Relaxed structures from a DFT study of interstitial H near the interface of HfO2/SiO2 on Si(110)

They can include metastable forms and reference structures, such as a clean host or a free molecule. Learned potentials proposed many of the starting structures, and made any amorphous part.

A periodic cell (H5Hf34O130Si122, charge +1), relaxed in r2SCAN:
291
Lattice="10.8885 0 0 0 11.549 0 -0.6497 0.8591 35.8661" pbc="T T T"
Si 2.389 5.84 0.154
Si 8.01 5.983 0.247
Si 6.696 7.955 0.241
Si 2.536 9.852 0.237
Si 6.75 3.945 0.322
Si 1.173 7.898 0.308
Si 7.889 10.017 0.317
Si 2.57 2.12 0.445
Si 1.218 0.21 0.544
Si 6.484 0.358 0.506
Si 8.087 2.031 0.498
Si 1.093 3.927 0.514
Si 3.914 5.945 2.067
Si 9.325 5.961 2.25
Si 5.293 7.889 2.168
Si 3.876 9.783 2.213
Si 9.317 9.831 2.25
Si 5.343 4.051 2.251
Si 10.714 7.896 2.272
Si 5.168 0.188 2.386
Si 10.753 0.15 2.437
Si 9.425 2.079 2.399
Si 3.919 2.163 2.356
Si 10.684 4.036 2.425
Si 2.579 5.966 4.101
Si 6.604 7.873 4.147
Si 6.629 0.165 4.227
Si 7.974 2.098 4.24
Si 6.65 4.052 4.203
Si 7.997 5.976 4.189
Si 1.178 7.871 4.2
Si 2.557 9.773 4.188
Si 7.982 9.787 4.193
Si 1.237 0.163 4.289
Si 2.532 2.137 4.25
Si 1.196 4.068 4.288
Si 5.271 0.175 6.137
Si 10.711 0.169 6.144
Si 3.925 2.113 6.142
Si 5.272 4.042 6.109
Si 3.902 5.959 6.083
Si 9.349 5.967 6.121
Si 5.268 7.871 6.087
Si 10.73 7.872 6.142
Si 3.921 9.793 6.122
Si 9.346 9.788 6.129
Si 9.361 2.106 6.159
Si 10.712 4.047 6.203
Si 6.636 4.024 8.026
Si 7.98 5.962 8.029
Si 6.598 7.865 8.021
Si 1.206 11.722 8.022
Si 2.556 2.108 8.058
Si 7.995 2.104 8.088
Si 1.201 4.031 8.125
Si 2.568 5.946 8.061
Si 1.215 7.881 8.06
Si 2.569 9.802 8.065
Si 7.967 9.781 8.055
Si 6.624 11.726 8.058
Si 5.279 3.999 9.947
Si 9.413 5.972 9.891
Si 10.675 11.704 9.864
Si 3.876 2.103 10.013
Si 9.389 2.118 10.007
Si 3.911 5.908 10.025
Si -0.134 7.893 9.982
Si 5.242 7.863 9.95
Si 3.894 9.796 10.036
Si 9.342 9.789 9.971
Si 5.251 11.725 9.97
Si -0.159 4.053 10.064
Si 6.843 4.061 11.72
Si 1.096 11.676 11.747
Si 2.314 2.129 11.818
Si 8.106 6.01 11.797
Si 6.708 7.868 11.771
Si 6.666 11.767 11.834
Si 1.237 7.806 11.906
Si 8.028 9.822 11.937
Si 8.099 2.056 11.99
Si 2.581 5.869 12.003
Si 2.512 9.792 11.983
Si 1.008 4.051 12.142
Si 5.466 3.681 13.47
Si 5.172 0.385 13.6
Si 3.717 2.212 13.617
Si 5.457 7.955 13.694
Si 4.112 9.867 13.746
Si -0.14 11.707 13.703
Si 9.24 5.975 13.823
Si -0.136 7.77 13.798
Si 9.47 9.699 13.841
Si 9.215 1.9 14.127
Si 3.595 6.492 14.09
Si 10.431 3.991 14.175
H 2.659 7.553 14.491
O 1.232 11.864 14.662
H 5.827 0.723 14.867
H 8.227 6.182 14.895
O 6.411 8.331 14.964
O 5.612 4.014 15.061
O 3.302 2.719 15.151
O 3.473 5.392 15.308
O 0.629 7.801 15.272
O 8.778 9.349 15.302
O 8.223 1.491 15.401
O 3.948 9.719 15.383
O 0.248 4.246 15.666
Si 4.112 3.991 15.833
Si 7.297 9.241 15.962
O 6.855 10.802 16.097
Si 1.244 11.564 16.245
O 0.391 10.201 16.412
Si 7.623 0.587 16.647
Si 0.852 8.663 16.609
Si 3.444 9.913 16.889
O 2.701 11.356 16.895
O 0.526 1.212 16.987
O 2.391 8.69 17.117
Si -0.144 4.527 17.209
O 4.147 3.881 17.411
O 9.395 5.422 17.351
O 7.2 8.509 17.374
O 6.534 1.425 17.527
O 8.805 11.659 17.642
O -0.059 8.079 17.767
O 10.4 3.188 18.039
O 1.05 5.28 18
O 4.51 9.917 18.099
Si 0.484 1.962 18.4
O 7.049 5.915 18.637
Si 8.638 5.782 18.718
O 1.946 2.355 18.99
Si 6.52 1.819 19.117
O 8.979 7.347 19.206
Hf 6.852 7.959 19.218
O 7.305 3.192 19.331
Si 10.477 8.014 19.319
Hf 3.676 3.725 19.351
Hf 9.132 11.15 19.518
O -0.088 1.026 19.629
Si 1.251 5.539 19.616
O 4.77 7.916 19.673
Si 4.225 9.494 19.666
O 5.012 2.064 19.753
O 2.84 5.574 19.817
O 7.733 9.647 19.887
O 7.276 0.634 19.973
O 0.588 6.973 20.036
O 10.391 9.461 20.034
O 9.002 4.995 20.086
O 2.732 9.822 20.131
O 0.581 4.352 20.48
O 5.029 4.803 20.5
Hf 7.003 4.567 20.734
O 5.251 10.139 20.733
O 6.713 6.74 21.02
Hf 1.614 1.497 21.081
O 3.012 2.982 21.129
Hf 4.497 6.661 21.442
O 9.039 11.321 21.547
Hf 6.92 10.789 21.624
O 3.177 12.055 21.789
Hf 10.103 4.673 21.931
Hf 4.593 2.126 22.002
O 3.09 7.985 22.018
O 0.726 11.232 22.004
O 6.396 3.076 22.057
O 9.555 7.469 22.105
Hf 2.488 10.021 22.151
Hf 9.999 9.458 22.262
O 8.082 5.045 22.532
O 7.799 9.232 22.606
O 5.657 12.023 22.631
O 9.449 2.894 22.69
O 1.023 2.196 22.831
O 3.404 5.59 22.798
Hf 7.745 7.142 22.827
O 0.529 5.561 22.992
O 0.954 8.807 22.963
O 5.612 7.422 23.108
Hf 10.142 0.908 23.245
Hf 1.783 6.997 23.461
O 3.758 2.911 23.729
Hf 7.58 2.932 23.758
O 3.789 10.038 23.76
O 8.229 0.999 23.889
O 9.798 10.523 23.915
O 5.984 4.702 24.446
Hf 4.017 4.858 24.546
Hf 4.884 8.512 24.634
O 6.292 10.142 24.632
Hf 4.974 11.695 24.59
O 6.047 1.897 24.796
Hf 1.912 2.317 24.755
O 8.34 6.744 24.76
O 3.338 7.136 24.833
O 0.187 1.18 25.019
O 3.132 0.786 25.262
O 2.083 4.298 25.278
O 0.689 6.825 25.361
Hf 8.277 10.554 25.423
O 7.962 3.536 25.653
Hf 7.153 5.462 26.024
O 5.867 7.1 26.003
O 9.715 9.229 26.008
Hf 9.802 7.351 26.13
O 8.872 12.05 26.492
O 4.516 9.255 26.609
O 5.277 11.824 26.646
Hf 6.449 2.357 26.746
O 3.893 5.434 26.655
Hf 1.747 5.696 26.817
O 1.601 2.064 26.893
O 7.374 9.84 27.082
Hf -0.105 12.084 27.057
O 4.401 2.582 27.179
O 8.579 6.155 27.34
Hf 3.257 0.81 27.419
O 6.231 4.291 27.407
O 1.74 10.855 27.381
Hf 4.465 7.354 27.472
O 0.14 4.677 27.57
O 2.454 7.566 27.609
Hf 5.735 10.219 27.937
O -0.111 7.417 27.987
Hf 1.122 9.056 28.265
Hf 4.395 4.191 28.422
O 6.803 1.672 28.534
O -0.427 1.763 28.499
O 2.457 4.575 28.483
O -0.509 10.459 28.465
Hf 1.039 3.057 28.706
Hf 9.77 5.679 28.984
O 4.902 6.068 29.037
O 5.361 8.514 28.953
O 4.297 11.451 29.024
O 2.639 1.85 29.268
O 8.024 11.308 29.643
O 8.25 4.636 29.74
Si 9.485 10.636 29.816
Si 7.304 1.175 29.975
O 0.19 4.345 30.138
O 1.731 8.983 30.078
O 4.692 3.303 30.307
O 9.159 9.163 30.292
Hf 4.105 1.152 30.601
O 8.343 2.201 30.637
Hf 5.352 7.218 30.648
O 9.754 6.75 30.653
O 6.03 0.922 30.931
O -0.489 11.456 30.864
Si 8.169 3.752 31.083
O 7.221 7.511 31.064
Si 8.778 7.9 31.198
O 3.986 8.405 31.38
Si 2.391 8.485 31.489
O 0.417 2.3 31.626
Si 0.048 3.887 31.704
Si 5.188 4.047 31.711
O 4.812 5.592 31.721
O 6.784 3.906 31.896
O 1.798 7.028 31.882
Si -0.235 0.881 32.11
O 9.39 4.084 32.123
O 3.278 11.765 32.117
O 1.106 4.644 32.664
O 9.011 8.36 32.736
O 1.979 9.492 32.676
O 4.412 3.08 32.793
O 9.268 1.099 32.913
Si 2.265 11.015 33.129
O 0.842 11.772 33.106
Si 1.291 6.189 33.155
O -0.172 6.629 33.656
Si 9.582 7.684 34.063
Si 4.339 3.038 34.421
Si 8.947 1.138 34.483
O 2.278 6.402 34.452
O 2.744 10.939 34.693
O 8.121 2.478 34.9
O 2.795 3.049 34.905
O 5.099 4.39 34.929
O 8.416 6.883 34.852
H 5.131 8.787 34.926
O 8.168 11.314 34.883
O 5.019 1.671 34.987
O 10.242 8.832 35
O -0.53 1.251 35.226
H -0.513 4.612 35.25

A periodic cell (H5Hf34O130Si122, net moment 1 μB), relaxed in r2SCAN:
291
Lattice="10.8885 0 0 0 11.549 0 -0.6497 0.8591 35.8661" pbc="T T T"
Si 2.369 5.867 0.156
Si 6.674 7.984 0.242
Si 2.515 9.878 0.243
Si 6.727 3.971 0.32
Si 7.987 6.011 0.25
Si 1.149 7.925 0.303
Si 7.868 10.045 0.321
Si 2.55 2.148 0.444
Si 1.197 0.238 0.546
Si 6.462 0.386 0.506
Si 8.068 2.057 0.494
Si 1.071 3.955 0.513
Si 3.892 5.975 2.066
Si 5.32 4.08 2.249
Si 5.269 7.921 2.167
Si 3.852 9.816 2.219
Si 9.299 5.991 2.251
Si 10.687 7.929 2.258
Si 9.292 9.866 2.254
Si 5.146 0.221 2.386
Si 10.731 0.183 2.44
Si 9.399 2.11 2.399
Si 3.894 2.193 2.354
Si 10.659 4.067 2.422
Si 2.555 6 4.098
Si 6.579 7.908 4.146
Si 6.602 0.201 4.23
Si 7.95 2.132 4.244
Si 6.623 4.083 4.205
Si 7.968 6.009 4.189
Si 1.152 7.906 4.181
Si 2.531 9.81 4.196
Si 7.955 9.823 4.198
Si 1.208 0.2 4.301
Si 2.507 2.172 4.251
Si 1.169 4.102 4.286
Si 5.245 0.214 6.142
Si 3.896 2.15 6.143
Si 5.252 4.076 6.117
Si 3.879 5.994 6.081
Si 9.317 6.004 6.121
Si 5.244 7.91 6.085
Si 10.698 7.91 6.112
Si 3.897 9.831 6.131
Si 9.316 9.827 6.137
Si 10.681 0.206 6.163
Si 9.328 2.143 6.171
Si 10.682 4.085 6.199
Si 1.178 0.207 8.044
Si 6.603 4.067 8.047
Si 2.534 5.986 8.048
Si 7.952 6.004 8.034
Si 1.184 7.924 8.014
Si 6.573 7.913 8.02
Si 6.592 0.219 8.068
Si 2.524 2.143 8.056
Si 7.967 2.142 8.107
Si 1.169 4.066 8.117
Si 2.542 9.84 8.076
Si 7.944 9.83 8.073
Si 9.385 6.02 9.895
Si -0.163 7.948 9.923
Si 5.208 7.916 9.942
Si 10.677 11.74 9.914
Si 3.835 2.15 10.006
Si 9.367 2.132 10.029
Si 5.241 4.041 9.969
Si 10.685 4.088 10.047
Si 3.873 5.959 10.014
Si 9.315 9.84 10
Si 5.215 11.772 9.979
Si 3.859 9.849 10.061
Si 6.693 7.909 11.742
Si 2.325 2.19 11.847
Si 6.78 4.035 11.757
Si 8.023 5.994 11.764
Si 1.22 7.902 11.817
Si 1.096 11.745 11.825
Si 6.596 11.781 11.867
Si 8.027 2.079 11.977
Si 2.51 5.97 11.978
Si 8.01 9.866 11.988
Si 0.991 4.095 12.096
Si 2.511 9.859 12.055
Si 5.33 4.104 13.508
Si 10.636 7.788 13.545
Si 3.778 2.362 13.602
Si 5.106 0.463 13.658
Si 5.427 8.012 13.662
Si 4.069 6.037 13.768
Si 9.2 5.992 13.764
Si -0.189 11.802 13.765
Si 9.501 9.736 13.896
Si 4.132 9.905 13.856
Si 9.129 1.945 14.108
Si 10.41 4.02 14.099
O 1.048 0.597 14.854
H 5.859 0.826 14.864
H 8.253 6.228 14.888
O 6.49 8.313 14.883
O 3.238 2.838 15.127
O 5.606 3.983 15.183
O 3.498 5.53 15.299
O 8.207 1.51 15.44
O 8.812 9.406 15.366
O 4.062 9.569 15.502
O 0.299 4.283 15.559
O 1.464 7.222 15.723
Si 4.091 4.057 15.841
H 2.191 6.564 15.768
Si 7.296 9.249 15.923
O 0.96 9.832 15.902
O 6.809 10.8 16.071
Si 1.364 11.375 16.22
Si 7.57 0.585 16.641
Si 1.326 8.472 16.712
O 2.896 11.432 16.748
Si 3.666 10.022 16.994
Si -0.07 4.37 17.12
O 7.143 8.52 17.342
O 0.519 0.423 17.444
O 4.035 3.951 17.428
O 9.439 5.197 17.377
O 2.69 8.815 17.518
O 6.494 1.407 17.56
O -0.292 2.879 17.699
O 0.12 8.272 17.749
O 8.715 11.621 17.673
O 1.072 5.125 17.993
O 4.699 10.169 18.24
Si 0.522 1.702 18.423
O 7.098 5.877 18.625
Si 8.69 5.731 18.684
O 1.968 2.171 19.003
O 9.051 7.332 19.028
Si 6.52 1.788 19.146
Hf 6.886 7.934 19.175
Si 10.53 8.024 19.247
Hf 3.669 3.708 19.35
O 7.342 3.142 19.367
Hf 9.107 11.127 19.529
Si 1.233 5.467 19.595
O 4.815 7.977 19.652
Si 4.3 9.568 19.726
O -0.196 1.099 19.781
O 5.014 2.07 19.78
O 2.816 5.546 19.831
O 7.719 9.6 19.94
O 7.249 0.595 20.021
O 0.571 6.914 19.96
O 10.381 9.428 20.046
O 9.02 5.011 20.099
O 2.791 9.889 20.16
O 0.56 4.274 20.454
O 5.037 4.816 20.451
Hf 7.01 4.564 20.715
O 5.249 10.109 20.917
O 6.725 6.733 21.003
Hf 1.598 1.503 21.104
O 2.989 2.992 21.135
Hf 4.507 6.673 21.411
O 9.046 11.277 21.567
Hf 6.938 10.787 21.718
O 3.171 0.53 21.856
Hf 10.102 4.63 21.925
Hf 4.576 2.139 22.004
O 3.093 7.983 22
O 0.738 11.232 22.022
O 6.374 3.103 22.069
O 9.552 7.448 22.081
Hf 2.499 10.033 22.158
Hf 10.003 9.431 22.264
O 8.087 5.028 22.52
O 9.42 2.869 22.706
O 7.84 9.218 22.695
O 5.655 12.063 22.655
O 0.994 2.225 22.844
O 3.429 5.591 22.776
Hf 7.752 7.121 22.815
O 0.541 5.549 22.949
O 0.96 8.789 22.95
O 5.618 7.419 23.091
Hf 10.139 0.889 23.237
Hf 1.792 6.986 23.436
O 3.747 2.923 23.74
Hf 7.56 2.905 23.754
O 3.768 10.031 23.785
O 8.197 0.943 23.851
O 9.844 10.52 23.93
O 5.978 4.694 24.45
Hf 4.015 4.866 24.536
Hf 4.886 8.507 24.619
O 6.271 10.155 24.597
Hf 4.936 11.7 24.582
O 8.346 6.694 24.748
O 6.039 1.889 24.814
Hf 1.892 2.335 24.752
O 3.342 7.128 24.817
O 0.168 1.2 25.019
O 3.102 0.797 25.259
O 2.075 4.315 25.271
O 0.69 6.819 25.341
Hf 8.265 10.55 25.377
O 7.953 3.519 25.648
Hf 7.147 5.448 26.018
O 5.869 7.097 25.993
O 9.66 9.191 25.987
Hf 9.796 7.323 26.113
O 8.863 12.041 26.461
O 4.516 9.251 26.592
O 5.232 11.819 26.637
O 3.889 5.437 26.653
Hf 6.437 2.35 26.752
Hf 1.74 5.706 26.81
O 1.588 2.079 26.891
Hf -0.126 12.096 27.043
O 7.349 9.874 27.054
O 4.391 2.582 27.192
O 8.567 6.151 27.339
Hf 3.234 0.815 27.416
O 6.231 4.28 27.416
O 1.723 10.858 27.37
Hf 4.464 7.361 27.459
O 0.13 4.686 27.56
O 2.45 7.577 27.599
Hf 5.72 10.234 27.925
O -0.113 7.413 27.975
Hf 1.109 9.059 28.257
Hf 4.384 4.201 28.417
O 10.364 10.47 28.449
O 6.791 1.607 28.52
O -0.453 1.78 28.481
O 2.445 4.58 28.48
Hf 1.024 3.062 28.7
O 5.349 8.524 28.94
Hf 9.759 5.679 28.98
O 4.901 6.077 29.027
O 4.272 11.455 29.022
O 2.612 1.851 29.27
O 8.239 4.629 29.728
O 8.012 11.282 29.675
Si 9.489 10.638 29.814
Si 7.287 1.153 29.977
O 0.176 4.348 30.132
O 1.718 8.991 30.07
O 4.678 3.307 30.3
O 9.209 9.154 30.286
Hf 4.083 1.157 30.597
O 8.321 2.196 30.62
Hf 5.344 7.231 30.635
O 9.739 6.739 30.654
O 6.009 0.919 30.93
O -0.492 11.475 30.853
O 7.216 7.54 31.028
Si 8.153 3.745 31.071
Si 8.776 7.905 31.19
O 3.973 8.411 31.367
Si 2.378 8.494 31.483
O 0.407 2.309 31.627
Si 0.034 3.895 31.701
Si 5.174 4.053 31.705
O 4.813 5.602 31.706
O 6.771 3.902 31.884
O 1.78 7.039 31.875
Si -0.249 0.891 32.111
O 9.372 4.08 32.111
O 3.259 11.777 32.115
O 1.086 4.66 32.658
O 8.982 8.368 32.727
O 1.971 9.503 32.669
O 4.392 3.099 32.789
O 9.252 1.11 32.907
Si 2.25 11.025 33.133
O 0.824 11.775 33.103
Si 1.268 6.206 33.153
O -0.202 6.643 33.635
Si 9.561 7.703 34.059
Si 4.317 3.062 34.421
O 2.251 6.427 34.447
Si 8.929 1.159 34.483
O 2.726 10.953 34.694
O 8.104 2.5 34.893
O 2.773 3.075 34.898
O 5.08 4.415 34.918
O 8.397 6.911 34.854
H 5.117 8.819 34.919
O 8.148 11.337 34.882
O 4.998 1.695 34.981
O 10.237 8.857 34.972
O -0.544 1.274 35.216
H -0.527 4.64 35.242

A periodic cell (H5Hf34O130Si122, charge +1), relaxed in HSE06:
291
Lattice="10.8885 0 0 0 11.549 0 -0.6497 0.8591 35.8661" pbc="T T T"
Si 2.39 5.854 0.183
Si 8.011 6 0.288
Si 1.169 7.909 0.329
Si 6.703 7.974 0.267
Si 2.539 9.861 0.254
Si 7.892 10.038 0.341
Si 6.758 3.962 0.359
Si 6.493 0.381 0.531
Si 8.1 2.048 0.525
Si 2.58 2.136 0.473
Si 1.101 3.941 0.548
Si 1.229 0.223 0.567
Si 3.919 5.963 2.085
Si 5.296 7.907 2.186
Si 3.881 9.8 2.227
Si 5.344 4.069 2.278
Si 9.33 5.982 2.279
Si 10.712 7.919 2.289
Si 9.321 9.856 2.27
Si 5.171 0.207 2.406
Si 9.432 2.099 2.425
Si 3.925 2.18 2.381
Si 10.759 0.17 2.455
Si 10.685 4.058 2.451
Si 2.58 5.989 4.109
Si 6.632 0.187 4.243
Si 6.653 4.074 4.226
Si 7.998 5.998 4.209
Si 1.181 7.894 4.209
Si 6.609 7.895 4.159
Si 2.559 9.796 4.197
Si 7.984 9.81 4.207
Si 1.24 0.187 4.306
Si 7.974 2.12 4.258
Si 2.531 2.16 4.265
Si 1.199 4.091 4.306
Si 5.268 0.202 6.145
Si 3.926 2.139 6.148
Si 5.274 4.066 6.127
Si 3.906 5.982 6.082
Si 9.351 5.991 6.134
Si 5.269 7.895 6.09
Si 10.729 7.898 6.145
Si 3.925 9.816 6.123
Si 9.349 9.814 6.137
Si 10.71 0.196 6.155
Si 9.357 2.132 6.174
Si 10.711 4.07 6.214
Si 1.214 0.2 8.022
Si 6.629 4.056 8.05
Si 2.563 5.97 8.045
Si 7.976 5.989 8.033
Si 6.601 7.895 8.017
Si 6.621 0.208 8.061
Si 2.564 2.133 8.061
Si 7.988 2.134 8.098
Si 1.201 4.052 8.129
Si 1.218 7.909 8.054
Si 2.571 9.829 8.058
Si 7.963 9.814 8.054
Si 9.402 6.001 9.893
Si 5.236 7.898 9.936
Si 10.684 11.736 9.858
Si 3.884 2.138 10.008
Si 9.386 2.129 10.009
Si 5.292 4.031 9.987
Si 3.911 5.939 9.997
Si -0.154 7.925 9.955
Si 3.897 9.835 10.021
Si 9.342 9.824 9.961
Si 5.262 11.755 9.978
Si -0.178 4.075 10.051
Si 6.714 7.89 11.745
Si 1.101 11.733 11.746
Si 2.344 2.171 11.822
Si 6.838 4.034 11.785
Si 8.081 6.003 11.787
Si 2.494 5.942 11.921
Si 1.219 7.885 11.867
Si 8.048 9.83 11.938
Si 6.667 11.767 11.853
Si 8.09 2.066 11.98
Si 2.508 9.851 11.957
Si 0.999 4.062 12.112
Si 5.337 4.094 13.498
Si 5.152 0.432 13.607
Si 3.817 2.321 13.557
Si 4.102 6.053 13.632
Si 5.412 8.059 13.643
Si 4.071 9.931 13.741
Si -0.145 11.728 13.698
Si 9.261 5.997 13.793
Si -0.081 7.767 13.786
Si 9.498 9.688 13.853
Si 9.196 1.901 14.11
Si 10.421 3.993 14.134
O 1.22 0.369 14.661
H 5.825 0.717 14.876
H 8.278 6.209 14.891
O 6.353 8.335 14.948
O 3.282 2.755 15.11
O 5.595 4.015 15.183
O 0.856 7.717 15.191
O 3.474 5.464 15.268
O 8.743 9.329 15.278
O 8.219 1.488 15.397
O 3.836 9.658 15.358
O 0.256 4.259 15.629
H 2.688 5.854 15.677
Si 4.129 3.915 15.871
Si 7.266 9.233 15.937
O 6.84 10.795 16.09
Si 1.251 11.526 16.216
O 0.45 10.122 16.272
Si 0.908 8.603 16.545
Si 7.607 0.585 16.629
Si 3.43 9.88 16.888
O 2.694 11.323 16.896
O 0.498 1.091 17.042
Si -0.152 4.495 17.173
O 2.401 8.642 17.169
O 9.376 5.362 17.339
O 7.165 8.495 17.347
O 4.006 3.924 17.431
O 6.521 1.417 17.524
O 8.78 11.65 17.629
O -0.09 8.058 17.656
O 1.044 5.276 17.941
O 10.433 3.149 17.993
O 4.503 9.896 18.091
Si 0.48 1.915 18.407
O 7.036 5.894 18.625
Si 8.622 5.75 18.697
O 1.935 2.302 19.009
Si 6.51 1.805 19.113
O 8.975 7.324 19.142
Hf 6.849 7.941 19.191
Si 10.464 8.013 19.218
O 7.29 3.177 19.328
Hf 3.644 3.711 19.396
Hf 9.112 11.139 19.496
O -0.119 1.024 19.649
Si 1.235 5.55 19.561
O 4.773 7.907 19.672
Si 4.225 9.481 19.661
O 5.005 2.059 19.752
O 2.818 5.562 19.782
O 0.59 6.997 19.939
O 7.72 9.628 19.872
O 7.263 0.62 19.966
O 10.372 9.448 19.952
O 8.979 4.983 20.073
O 2.739 9.808 20.139
O 0.554 4.383 20.43
O 5.008 4.794 20.514
Hf 6.987 4.552 20.728
O 5.25 10.13 20.72
O 6.709 6.725 21.008
Hf 1.608 1.441 21.083
O 2.996 2.945 21.142
Hf 4.507 6.661 21.452
O 9.033 11.29 21.528
Hf 6.919 10.766 21.61
O 3.176 12.028 21.809
Hf 10.095 4.657 21.911
Hf 4.591 2.1 22.01
O 3.099 7.974 22.029
O 0.723 11.195 21.984
O 6.388 3.063 22.06
O 9.554 7.456 22.091
Hf 10 9.441 22.234
Hf 2.493 9.994 22.158
O 8.081 5.032 22.51
O 7.796 9.209 22.586
O 5.658 12.003 22.633
O 9.448 2.885 22.695
O 1.014 2.155 22.821
O 3.404 5.581 22.793
Hf 7.75 7.125 22.813
O 0.953 8.781 22.945
O 0.526 5.546 22.962
O 5.62 7.4 23.106
Hf 10.135 0.885 23.25
Hf 1.78 6.972 23.456
O 3.756 2.896 23.725
Hf 7.575 2.907 23.758
O 3.79 10.014 23.772
O 8.231 0.985 23.88
O 9.791 10.494 23.892
O 5.978 4.684 24.452
Hf 4.014 4.85 24.544
Hf 4.888 8.487 24.639
O 6.29 10.117 24.633
Hf 4.972 11.669 24.594
Hf 1.912 2.298 24.749
O 8.337 6.714 24.75
O 6.05 1.868 24.803
O 3.343 7.105 24.827
O 0.198 1.156 25.012
O 3.135 0.778 25.261
O 2.092 4.279 25.272
O 0.695 6.792 25.351
Hf 8.28 10.52 25.428
O 7.949 3.516 25.651
Hf 7.149 5.441 26.021
O 5.864 7.081 26.005
O 9.694 9.186 25.993
Hf 9.806 7.313 26.119
O 8.905 12.011 26.472
O 4.512 9.227 26.601
O 5.257 11.802 26.644
O 3.894 5.414 26.66
Hf 6.439 2.342 26.752
Hf 1.753 5.677 26.818
O 1.604 2.05 26.889
O 7.363 9.847 27.091
Hf -0.091 12.07 27.058
O 4.409 2.562 27.211
O 8.588 6.129 27.326
Hf 3.252 0.8 27.422
O 6.23 4.272 27.411
O 1.738 10.835 27.381
Hf 4.46 7.335 27.474
O 0.147 4.67 27.579
O 2.449 7.544 27.607
Hf 5.716 10.205 27.933
O -0.112 7.404 27.975
Hf 1.12 9.039 28.277
Hf 4.401 4.185 28.436
O 6.835 1.627 28.516
O -0.419 1.759 28.487
O 2.462 4.554 28.479
O -0.492 10.455 28.488
Hf 1.039 3.048 28.711
O 5.339 8.503 28.947
Hf 9.769 5.671 28.989
O 4.903 6.062 29.04
O 4.288 11.435 29.019
O 2.636 1.832 29.268
O 8.255 4.623 29.738
O 8.053 11.296 29.677
Si 9.52 10.648 29.85
Si 7.316 1.157 29.972
O 0.193 4.342 30.142
O 1.745 8.956 30.079
O 4.68 3.294 30.33
O 9.232 9.181 30.358
Hf 4.105 1.139 30.598
O 8.335 2.196 30.64
O 9.728 6.75 30.644
Hf 5.357 7.223 30.65
O 6.029 0.906 30.905
O -0.46 11.491 30.878
O 7.22 7.568 31.04
Si 8.17 3.745 31.081
Si 8.781 7.91 31.215
O 3.988 8.394 31.392
Si 2.395 8.487 31.503
O 0.425 2.319 31.649
Si 0.049 3.9 31.713
Si 5.192 4.047 31.726
O 4.835 5.593 31.716
O 6.788 3.903 31.889
O 1.79 7.046 31.921
Si -0.219 0.901 32.137
O 9.388 4.087 32.116
O 3.296 11.779 32.134
O 1.099 4.663 32.671
O 1.99 9.518 32.664
O 4.426 3.11 32.83
O 8.989 8.325 32.764
O 9.285 1.11 32.94
Si 2.28 11.029 33.142
O 0.865 11.794 33.12
Si 1.285 6.199 33.187
O -0.179 6.624 33.688
Si 9.576 7.677 34.095
Si 8.958 1.149 34.511
Si 4.351 3.066 34.456
O 2.269 6.412 34.48
O 2.743 10.932 34.707
O 8.144 2.49 34.935
O 2.811 3.075 34.94
O 8.416 6.888 34.896
H 5.15 8.805 34.944
O 8.168 11.333 34.906
O 5.029 1.7 35.016
O 5.112 4.413 34.964
O 10.249 8.83 35.012
O -0.519 1.246 35.249
H -0.498 4.625 35.282
